Computed values

crystal & space group & theory & remark & formation energy [eV/atom] \\
\hline
V3Te4 & C2/m, monoclinic & DFT (r2SCAN) & doubtful: it includes the strain energy of another functional's geometry & -0.41 \\